Simulation summary

PtSi2 (space group Fm-3m, no. 225), element: Pt by DFT-r2SCAN => surface energy of the lowest termination of the easiest face 0.83 J/m², work function of the lowest termination of the easiest face 4.47 eV, share of Pt in the easiest face as seen from above 31 %
W5ReSi12 (space group Cmme, no. 67) by DFT-r2SCAN => density 9.97 g/cm³, energy above competing phases 23 meV/atom, cohesive energy 6.05 eV/atom, states at Fermi level 0.19 per eV per atom
MgNiInTaO6 (space group R3) by DFT-HSE06 => computed band gap 4.79 eV
Ag2BeSnTe4 (space group I-42m, no. 121), start: HSE06 by G0W0 from HSE06 => least direct gap by G0W0 from HSE06 0.49 eV, excess of the least direct gap over the band gap by G0W0 from HSE06 0.00 eV